hexagonal Pd2La2SiAs (space group P-6m2) | r²SCAN | density of electronic states g(E) within roughly 0.2 eV on either side of the Fermi level: 0.489 states/eV per atom
tetragonal LaMg5Sr4 (space group P4/mmm) | r2SCAN+SOC | density of electronic states g(E) within roughly 0.2 eV on either side of the Fermi level: 0.929 states/eV per atom
cubic ZnAuPdMg(1 1 0) surface (space group F-43m), slab thickness = 11.1 Å | rMS-RPBEl (remark: doubtful) | density of electronic states g(E) within roughly 0.2 eV on either side of the Fermi level: 0.360 states/eV per atom
rhombohedral In4Rh2IrBa(10-10) surface (space group R-3m), slab thickness = 5.2 Å | LDA | density of electronic states g(E) within roughly 0.2 eV on either side of the Fermi level: 0.508 states/eV per atom
tetragonal NiPdCaP2(1 0 0) surface (space group I-4m2), slab thickness = 4.0 Å | r²SCAN | density of electronic states g(E) within roughly 0.2 eV on either side of the Fermi level: 0.283 states/eV per atom
orthorhombic CuPtLa2Ge4(0 1 0) surface (space group Amm2), slab thickness = 8.7 Å | r²SCAN | density of electronic states g(E) within roughly 0.2 eV on either side of the Fermi level: 0.471 states/eV per atom
tetragonal Ni3GeSe4 (space group I-42m) | vdW-DF-cx | density of electronic states g(E) within roughly 0.2 eV on either side of the Fermi level: 0.759 states/eV per atom
orthorhombic SnGa2ZnSr(1 0 0) surface (space group Imm2), slab thickness = 6.7 Å | GGA-PBEsol (remark: doubtful) | density of electronic states g(E) within roughly 0.2 eV on either side of the Fermi level: 0.510 states/eV per atom
monoclinic BaPt2GeBi (space group P2_1/m) | SCAN+rVV10 | density of electronic states g(E) within roughly 0.2 eV on either side of the Fermi level: 0.357 states/eV per atom
ScPd6Ga2 (space group C2/m) | r²SCAN | density of electronic states g(E) within roughly 0.2 eV on either side of the Fermi level: 0.387 states/eV per atom
tetragonal SnLaMg(1 0 0) surface (space group I4/mmm), slab thickness = 9.1 Å | SOGGA | density of electronic states g(E) within roughly 0.2 eV on either side of the Fermi level: 0.761 states/eV per atom
hexagonal IrSc6As2(10-10) surface (space group P-62m), slab thickness = 19.0 Å | LDA | density of electronic states g(E) within roughly 0.2 eV on either side of the Fermi level: 1.202 states/eV per atom
tetragonal CrW2(1 0 1) surface (space group I4/mmm), slab thickness = 11.6 Å | r²SCAN | density of electronic states g(E) within roughly 0.2 eV on either side of the Fermi level: 0.659 states/eV per atom
tetragonal Al2Ni(1 0 0) surface (space group I4/mmm), slab thickness = 10.0 Å | LDA | density of electronic states g(E) within roughly 0.2 eV on either side of the Fermi level: 0.564 states/eV per atom
YScAu2Ga2 (space group P-3m1), (11-20) surface, 8.8 Å film | optB86b-vdW | density of electronic states g(E) within roughly 0.2 eV on either side of the Fermi level: 0.629 states/eV per atom
tetragonal VHf2C3(1 1 0) surface (space group I4/mmm), slab thickness = 4.5 Å | r2SCAN+SOC | density of electronic states g(E) within roughly 0.2 eV on either side of the Fermi level: 0.351 states/eV per atom
BiCuO3, (100)-oriented slab, ~10 Å thick, indexed on the ordered crystal's axes, outermost Bi replaced by As | r²SCAN | density of electronic states g(E) within roughly 0.2 eV on either side of the Fermi level: 0.381 states/eV per atom
tetragonal Au4Nb(1 0 1) surface (space group I4/mmm), slab thickness = 8.6 Å | HSEsol | density of electronic states g(E) within roughly 0.2 eV on either side of the Fermi level: 0.417 states/eV per atom
tetragonal Zn3Ca2Sr(1 1 0) surface (space group P4/mmm), slab thickness = 10.4 Å | BLYP | density of electronic states g(E) within roughly 0.2 eV on either side of the Fermi level: 0.760 states/eV per atom
Heusler SnCuRh2 (space group Fm-3m) | HSE06 | density of electronic states g(E) within roughly 0.2 eV on either side of the Fermi level: 0.297 states/eV per atom | average Fermi velocity: 7.028 10⁵ m/s
hexagonal CoRu7 (space group P-6m2) | N12 | density of electronic states g(E) within roughly 0.2 eV on either side of the Fermi level: 0.918 states/eV per atom | degree of spin polarisation around E_F: -2.60 % | highest spin magnetic moment among all atomic sites: 1.050 μ_B
tetragonal Mg4Sr (space group I4/m) | HISS | density of electronic states g(E) within roughly 0.2 eV on either side of the Fermi level: 0.391 states/eV per atom
YSc2CuAl3Ge2 (space group Amm2), (010) surface, 17.7 Å film | GGA-PBEsol | density of electronic states g(E) within roughly 0.2 eV on either side of the Fermi level: 0.470 states/eV per atom
hexagonal Ir5Cr(10-10) surface (space group P-62m), slab thickness = 4.1 Å | r²SCAN | density of electronic states g(E) within roughly 0.2 eV on either side of the Fermi level: 1.325 states/eV per atom | degree of spin polarisation around E_F: 36.05 % | highest spin magnetic moment among all atomic sites: 2.882 μ_B